When a Sn_B center in chalcopyrite CuBS2 (1 in 8) is calculated with PBEsol+D3(BJ) (remark: doubtful), the net spin magnetic moment per cell is 0.037 μ_B and the max. atomic spin moment ms is 0.006 μ_B. When Ru11Rh3 in P3m1 is calculated with rSCAN, the electronic density of states near the Fermi level (within about 0.4 eV) is 0.927 states/eV per atom. We ran SCAN on a neutral Si_Se center in a sheet of Si2Se (24-atom cell) and found that its valence band maximum below the vacuum level is 5.17 eV. We ran r2SCAN meta-GGA on the (110) facet of PtNi2CuAl4 in P4mm (10.3 Å film) and found that its surface formation energy is 1.41 J/m². We ran r2SCAN meta-GGA on a Sc_Zr center (site 1 of 2) in Hf3Zr4TaN8 in R-3m (1 in 8) and found that its electronic density of states near the Fermi level (within about 0.4 eV) is 0.312 states/eV per atom. We ran r²SCAN+rVV10 on HfCoSi3 in Cmmm and found that its mean atomic volume is 14.5 A^3/atom. When HfTiZr6Pd4 in I4mm is calculated with HISS, the electronic density of states near the Fermi level (within about 0.4 eV) is 0.559 states/eV per atom and the ΔH_mix relative to HfZr3Pd2 (P4mm) and TiZr3Pd2 (P4mm) is 3.044 meV per atom. We ran HSE06 hybrid DFT on ordered Sc0.75Ga0.25N in C2/m and found that its unit-cell edge length a is 10.33 Å, its b lattice parameter is 3.129 Å, its lattice parameter c is 5.442 Å, its density is 4.985 g cm⁻³, its mean nearest-neighbour (NN) spacing is 2.189 Å and its conventional-cell β is 99.20 degrees. When the (010) facet of ordered Mg0.5Zn0.5Te in Pna2_1 (8.9 Å film) is calculated with HISS (remark: doubtful: it includes the strain energy of another functional's geometry), the surface formation energy is 0.30 J/m². When the (11-20) surface of MgSc4PdCu2 in R-3m (11.7 Å film) is calculated with r2SCAN meta-GGA, the electronic density of states near the Fermi level (within about 0.2 eV) is 0.823 states/eV per atom. When a Mn_Mo center in NbMoCN in P-6m2 (1 in 8) is calculated with HSE06 hybrid DFT, the substitutional energy is 2.47 eV. We ran DFT-LDA on an Y_Bi center (site 3 of 3) in BiTe in P-3m1 (1 in 18) (remark: doubtful: it includes the strain energy of another functional's geometry) and found that its substitutional energy is -0.54 eV.